crystal; symmetry; case; functional; remark; result
sapphire (aluminum oxide); -; Se dopant on an O site, net spin moment: 1 μB for charge +3, 0 μB for charge +2, metastable defect configuration for charge +3; HSE06; one charge is never the lowest (negative U); "(+2/+3) thermodynamic transition level above the valence band edge 1.19 eV; (+2/+3) thermodynamic transition level below the conduction band edge 6.93 eV"
rock-salt hafnium mononitride; No. 225; (110) single crystal, transport along [1-10], fully diffuse surface scattering (p = 0); r2SCAN + a Boltzmann size-effect model; "not checked against measurements; its bulk resistivity comes from a calculation that missed its lab check"; "square-wire resistivity at 295 K and 5 nm linewidth 28.2 μΩ cm; square-wire resistivity at 295 K and 10 nm linewidth 21.4 μΩ cm; square-wire resistivity at 295 K and 20 nm linewidth 18.2 μΩ cm"